DFT results

Calculations on an O vacancy near the interface of amorphous Al$_{2}$O$_{3}$ on cubic bixbyite In$_{2}$O$_{3}$(001) (distance into bixbyite In$_{2}$O$_{3}$ from interface 2: 7.2 Å, site with 4 In bonds) with HSE06 (remark: one site in one model; one charge is only metastable; this method missed its lab check) yield an ε(+2/+1) relative to the valence band maximum of bixbyite In$_{2}$O$_{3}$ of 2.76 eV, a transition level below conduction band of bixbyite In2O3 (+2/+1) of -0.16 eV, a (+2/+1) charge transition level above the a-Al$_{2}$O$_{3}$ VBM of 2.37 eV, a thermodynamic transition level (+2/+1), energy below the conduction band minimum of amorphous Al$_{2}$O$_{3}$ of 3.07 eV, an ε(+1/0) relative to the valence band maximum of bixbyite In$_{2}$O$_{3}$ of 2.79 eV and a transition level below conduction band of bixbyite In2O3 (+1/0) of -0.19 eV.